With DFT (r2SCAN), we obtain for In-doped MgZnO2 (Pmc2₁) with 3.12% of the Mg sites replaced by In (6.6×10²⁰ cm⁻³) (ordered alloy phase, periodic dopants in the neutral charge state, undoped r2SCAN lattice vectors, spin-orbit effects omitted) (remark: not checked against measurements) a Fermi level above the conduction band edge (undoped host with as many electrons in jellium) of 0.754 eV.

With DFT (r2SCAN), we obtain for 3C-SiC (space group F-43m) with 1.56% of the Si atoms replaced by S (7.6×10²⁰ cm⁻³) (neutral impurities periodically arranged on sites of -43m symmetry, undoped crystal's r2SCAN cell dimensions, no spin-orbit interaction) (remark: not checked against measurements; another form is close in energy, and other methods may prefer it) a Fermi level above the conduction band edge (undoped host with as many electrons in jellium) of 0.644 eV.

With LAK on r²SCAN geometries, we obtain for AlAs (F-43m) with Te on 1.56% of the As sites (3.4×10²⁰ cm⁻³) (periodic array of neutral dopants, at the undoped r2SCAN lattice, no spin-orbit coupling) (remark: not checked against measurements) a Fermi level above the conduction band edge (undoped host with as many electrons in rigid bands) of 0.198 eV and a density of states at the Fermi level (undoped host with as many electrons in rigid bands) of 2.8e+21 per eV per cm³.

Calculations on InGaZnO4 (R3m) with W on 6.25% of the Ga sites (7.7×10²⁰ cm⁻³) (crystal with Ga and Zn in separate layers, periodic array of neutral dopants, at the undoped r2SCAN lattice, site symmetry 3m, no spin-orbit coupling) with DFT (r2SCAN) (remark: not checked against measurements; another form is close in energy, and other methods may prefer it) yield a Fermi level above the conduction band edge (undoped host with as many electrons in jellium) of 1.003 eV.

With TASK on r²SCAN geometries, we obtain for diamond (Fd-3m structure) in which arsenic substitutes for 1.56% of the carbon atoms (2.8×10²¹ impurities per cubic centimeter) (periodically doped with neutral impurities, r2SCAN cell parameters from before doping, excluding SOC) (remark: not checked against measurements; the Fermi level is uncertain) a Fermi level above the conduction band edge of 0.423 eV.

With DFT (r2SCAN), we obtain for rutile GeO2 (P42/mnm) doped with Sb on 4.17% of the Ge sites (1.5×10²¹ cm⁻³) (periodically doped with neutral impurities, r2SCAN cell parameters from before doping, excluding SOC) (remark: not checked against measurements) a Fermi level above the conduction band edge (undoped host with as many electrons in jellium) of 1.288 eV.

With TASK on r²SCAN geometries, we obtain for cubic SrTiO3 (Pm-3m) doped with H on 4.17% of the O sites (2.1×10²¹ cm⁻³) (periodically doped with neutral impurities, r2SCAN cell parameters from before doping, excluding SOC) (remark: not checked against measurements) a Fermi level above the conduction band edge (undoped host with as many electrons in rigid bands) of 0.203 eV and a density of states at the Fermi level (undoped host with as many electrons in rigid bands) of 1.7e+22 per eV per cm³.

Calculations on Zn2SnO4 (P4122) with Al replacing 6.25% of the Zn atoms, i.e. 1.5×10²¹ Al atoms per cm³ (neutral dopants periodically arranged on sites of symmetry 2 with 6-fold oxygen coordination, undoped lattice constants from r2SCAN, SOC omitted) with TASK on r²SCAN geometries (remark: not checked against measurements) yield a Fermi level above the conduction band edge (undoped host with as many electrons in jellium) of 1.301 eV.

With TASK on r²SCAN geometries, we obtain for wurtzite CdSe (P63mc) with Al on 6.25% of the Cd sites (1.1×10²¹ cm⁻³) (periodic array of neutral dopants, at the undoped r2SCAN+rVV10 lattice, no spin-orbit coupling) (remark: not checked against measurements) a Fermi level above the conduction band edge (undoped host with as many electrons in rigid bands) of 1.351 eV and a density of states at the Fermi level (undoped host with as many electrons in rigid bands) of 2.2e+21 per eV per cm³.

With DFT (r2SCAN), we obtain for CdTe (F-43m) with I on 3.12% of the Te sites (4.5×10²⁰ cm⁻³) (periodic array of neutral dopants, at the undoped r2SCAN+rVV10 lattice, no spin-orbit coupling) (remark: not checked against measurements) a Fermi level above the conduction band edge (undoped host with as many electrons in rigid bands) of 1.003 eV and a density of states at the Fermi level (undoped host with as many electrons in rigid bands) of 1.9e+21 per eV per cm³.

With HSE06 on r²SCAN geometries, we obtain for BP:Te (F-43m, N_Te = 6.7×10²⁰ cm⁻³, 1.56% of P sites) (periodically doped with neutral impurities, r2SCAN cell parameters from before doping, excluding SOC) (remark: not checked against measurements) a Fermi level above the conduction band edge of 0.200 eV.

With LAK on r²SCAN geometries, we obtain for I-doped ZnTe (F-43m, 6.25% of Te sites substituted, 1.1×10²¹ cm⁻³) (periodically repeated neutral impurity, at the pure host's r2SCAN+rVV10 lattice constants, SOC not included) (remark: not checked against measurements; the sampled k-points may miss some valleys) a Fermi level above the conduction band edge of 0.594 eV.

Calculations on InN (P63mc) with Ge on 1.39% of the In sites (4.5×10²⁰ cm⁻³) (periodic array of neutral dopants, at the undoped r2SCAN lattice, no spin-orbit coupling) with LAK on r²SCAN geometries (remark: not checked against measurements) yield a Fermi level above the conduction band edge (undoped host with as many electrons in jellium) of 1.181 eV.

With TASK on r²SCAN geometries, we obtain for ZnSe (F-43m) with Al on 3.12% of the Zn sites (6.9×10²⁰ cm⁻³) (periodic array of neutral dopants, at the undoped r2SCAN lattice, no spin-orbit coupling) (remark: not checked against measurements; the sampled k-points may miss some valleys) a Fermi level above the conduction band edge of 1.032 eV.

With TASK on r²SCAN geometries, we obtain for cubic SrTiO3 (Pm-3m) doped with F on 2.08% of the O sites (1.0×10²¹ cm⁻³) (periodically doped with neutral impurities, r2SCAN cell parameters from before doping, excluding SOC) (remark: not checked against measurements; forms that distort the whole host were lower) a Fermi level above the conduction band edge (undoped host with as many electrons in rigid bands) of 0.137 eV and a density of states at the Fermi level (undoped host with as many electrons in rigid bands) of 1.5e+22 per eV per cm³.

With DFT (r2SCAN), we obtain for InN (P63mc) with Se on 1.39% of the N sites (4.5×10²⁰ cm⁻³) (periodic array of neutral dopants, at the undoped r2SCAN lattice, no spin-orbit coupling) (remark: not checked against measurements) a Fermi level above the conduction band edge (undoped host with as many electrons in rigid bands) of 1.253 eV and a density of states at the Fermi level (undoped host with as many electrons in rigid bands) of 1.1e+21 per eV per cm³.